Simulation summary

Formula & Symmetry & System & Theory & Remark & Work function [eV] & measured \\
\hline
silicon carbide & P6$_{3}$/mmc & (10-10) slab, t$_{film}$ = 9.9 Å & DFT (LDA) & - & 6.12 & SiC (hexagonal, P63mc): work function = 4.4 eV (300 K) \\
Ga$_{2}$InSe$_{3}$ & - & $\mathrm{Ge_{In}}$ (site 2 of 2) in a sheet, doped with 25% germanium & LAK & doubtful & 3.77 & - \\
hcp aluminum & P6$_{3}$/mmc & (10-10) slab, t$_{film}$ = 4.9 Å & DFT-PBEsol & - & 4.37 & Al (phase not stated): work function = 4.41 eV (one particular crystal face) \\
sodium bismuthide & Fm-3m & (110) slab, t$_{film}$ = 8.1 Å & DFT-r2SCAN & - & 3.63 & - \\